First-principles data

Compound	Symmetry	Method	Remark	Magnetic moment [μB per atom]
La2Mn2O3S2	I4/mmm	PBEsol	not the ground state	0.86